{"compound": "HfCl4 adsorbed on bare Ni(100)", "system": "coverage 1.04 per nm², intact", "method": "rev-vdW-DF2", "shortest bond from adsorbate Hf to surface Ni [Å]": 2.30}
{"compound": "Hf(NMe2)4 adsorbed on bare NiSi(010), in the setting Pnma, whose b is the shortest axis", "system": "coverage 0.44 per nm², intact", "method": "rev-vdW-DF2", "remark": "partly dissociated, with a bond stretched by over 18%; the thin slab distorts; the surface is metastable, as it has a lower form", "shortest bond from adsorbate Hf to surface Ni [Å]": 2.98}